Calculated properties

[DFT-PBE] cubic Ba3UAs4 [I-43m]: net magnetic moment μ = 0.00 μB/atom
[DFT-r2SCAN] trigonal CeRhPt2 [P-3m1]: net magnetic moment μ = 0.00 μB/atom
[optB86b-vdW] rhombohedral Ac4P2H2TeS [R3m]: net magnetic moment μ = 0.00 μB/atom
[DFT-PBE] BeAl2C2 [P63mc]: net magnetic moment μ = 0.00 μB/atom